DFT results

* ZnH$_2$C$_4$O$_6$ (#5), element: C: DFT-r2SCAN average screening contribution to the C 1s shift 1.99 eV
* C3 Li4 N4 Zn2 (#119), element: C: DFT-r2SCAN average screening contribution to the C 1s shift 0.46 eV